Calculated properties

Within LC-ωPBE-D3(BJ)/SMD//B3LYP-D4, wet-chemical scission of the scandium silicate model compound Sc(OH)2(H2O)–OSi(OH)3 at its Sc–O bond by aqueous H2O2 along a pathway that conserves the O–O bond (3 further explicit waters, etchant at 1 mol/L, an alternative to the lowest path found, a path on which the metal first binds the new group) (remark: this method missed its lab check; rough, as a constrained structure stands in for a saddle; the metal has fewer neighbors than in many solids, so may react far more easily than its film; the metal may hold too few waters; ωB97M-V's barriers on metals are below measured ones; forms with a further bridge, which can be much lower, were left out) is found to have a free energy of activation ΔG_act (25 °C, max. rise from reactants or any prior minimum) of 57.0 kJ/mol.
H2O2 cleavage of the In-N bond in InCl2(H2O)-NHIn(OH)2(H2O), a cluster model of InN, in aqueous solution, with the O-O bond of H2O2 left intact (3 further explicit waters, etchant at 1 mol/L, a path on which the metal first binds the new group) was studied in ωB97M-V/C-PCM//B3LYP-D4 (remark: this method missed its lab check; the metal has fewer neighbors than in many solids, so may react far more easily than its film; the metal may hold too few waters; ωB97M-V's barriers on metals are below measured ones; forms with a further bridge, which can be much lower, were left out), where its free energy of activation ΔG_act (25 °C, max. rise from reactants or any prior minimum) equals 62.4 kJ/mol and its log10 of the Eyring rate constant per bond (s⁻¹) at 25 °C and 1 M etchant equals 1.9.
SiF3–NHBH2 + H2O (aqueous Si–N cleavage, SiBN cluster model) (3 further explicit waters, in pure water, associative path) was studied in DLPNO-CCSD(T)/CBS//B3LYP-D4 plus ωB97M-V/SMD solvation (remark: this method missed its lab check; ωB97M-V's Si-N barriers are far below those from measured etch rates), where its free energy of activation ΔG_act (25 °C, max. rise from reactants or any prior minimum) equals 61.7 kJ/mol and its log₁₀(k_TST/s⁻¹) per bond (pure H₂O, 25 °C) equals 2.0.
Within LC-ωPBE-D3(BJ)/SMD//B3LYP-D4, the aqueous oxidation of the Ge-Si bond of GeH2(SiH3)-SiH3 (a cluster model of SiGe) by H2O2 with HCl (3 further explicit waters, etchant at 1 mol/L, its parts already together, one-step oxidation) (remark: this method missed its lab check; ωB97M-V's barriers for Ge and SiGe are far above those from measured etch rates) is found to have a free energy of activation ΔG_act (25 °C, max. rise from reactants or any prior minimum) of 147.9 kJ/mol and a per-bond log10 TST rate (rate in s⁻¹) for 1 M preassociated etchant at T = 25 °C of -13.1.
Within r²SCAN-D4/SMD//B3LYP-D4, the H3O⁺-assisted cleavage of the Si-Si bond in the silicon model cluster SiH2F-SiH3 by HF in water (3 further explicit waters, etchant at 1 mol/L, its parts already together, associative path) (remark: this method missed its lab check) is found to have a free energy of activation ΔG_act (25 °C, max. rise from reactants or any prior minimum) of 115.4 kJ/mol and a per-bond log10 TST rate (rate in s⁻¹) for 1 M preassociated etchant at T = 25 °C of -7.4.
the titanium silicate model compound SiF3-OTi(OH)3 undergoing Si–O cleavage by HF combined with H3O⁺ in aqueous medium (3 further explicit waters, etchant at 1 mol/L, its parts already together, an alternative to the lowest path found, associative path) was studied in ωB97M-V/SMD//B3LYP-D4 (remark: this method missed its lab check; the metal has fewer neighbors than in many solids, so may react far more easily than its film; the metal may hold too few waters; forms with a further bridge, which can be much lower, were left out), where its free energy of activation ΔG_act (25 °C, max. rise from reactants or any prior minimum) equals 32.7 kJ/mol.
Within ωB97M-V/C-PCM//B3LYP-D4, the aqueous cleavage of the Si-O bond of Si(OH)F2-OSi(OH)3 (a cluster model of SiO2) by HO2⁻ (keeping its O-O bond) (3 further explicit waters, etchant at 1 mol/L, an alternative to the lowest path found, associative path) (remark: this method missed its lab check) is found to have a free energy of activation ΔG_act (25 °C, max. rise from reactants or any prior minimum) of 84.0 kJ/mol.
Within ωB97M-V/SMD//B3LYP-D4, the aqueous cleavage of the Si-N bond of SiF3-NHSiH3 (a cluster model of silicon nitride) by H3PO4 (1 further explicit water, etchant at 1 mol/L, associative path) (remark: this method missed its lab check; ωB97M-V's Si-N barriers are far below those from measured etch rates) is found to have a free energy of activation ΔG_act (25 °C, max. rise from reactants or any prior minimum) of 50.5 kJ/mol and a log10 of the Eyring rate constant per bond (s⁻¹) at 25 °C and 1 M etchant of 3.9.